DFT results

[r2SCAN+rVV10//rev-vdW-DF2] C2H4* + O* → CH2CH* + OH* on Ir(100) (remark: the same calculation in rev-vdW-DF2 missed its lab check): transition-state energy relative to the separately adsorbed reactants = 0.89 eV
[optB88-vdW//rev-vdW-DF2] acac(ads) + CH3OH(ads) → Hacac(ads) + CH3O(ads) on Rh(100), Hacac: acetylacetone (enol), acac: acetylacetonate (remark: the same calculation in rev-vdW-DF2 missed its lab check; close to its periodic image, so may depend on the cell's size; a lower minimum lies just before the saddle): transition-state energy relative to the separately adsorbed reactants = 0.06 eV
[rev-vdW-DF2] reaction Si2H6* + Cl* → SiH3SiH2* + HCl* on Ru(0001) precovered with 5.9 Cl per nm², slab area 1.02 × 10⁻¹⁴ cm² per cell (remark: this method missed its lab check on clean surfaces' barriers; an adsorbate has partly split; it may split as it lands; the barrier may be too high, as the path starts above the reactants' lowest state; a lower path, on which other bonds change too, may exist; the barrier may be too low, as DFT didn't follow the whole path): transition-state energy relative to the separately adsorbed reactants = 1.82 eV
[r2SCAN+rVV10//rev-vdW-DF2] the reaction MoH2Cp2* + O* → MoH2(Cp)* + cyclo[CH(O)CHCHCHCH]* on Mo(110) precovered with 11.4 O per nm², 1.75 nm² cell (remark: the same calculation in rev-vdW-DF2 missed its lab check on clean surfaces' barriers; an adsorbate's ring lies on the surface, and has nearly left its metal; the layer rearranges into a lower form than its reference; the layer has a lower arrangement that the search missed; the barrier may be far too high, as the path may not begin at the reactant's lowest pose; the barrier may be too low, as DFT didn't follow the whole path; DFT didn't follow the whole path): transition-state energy relative to the separately adsorbed reactants = 2.22 eV
[RPBE//rev-vdW-DF2] reaction Cu(CH3)* + H* → Cu* + CH4* on Al/Cu-terminated θ-CuAl2(101): transition-state energy relative to the separately adsorbed reactants = 1.10 eV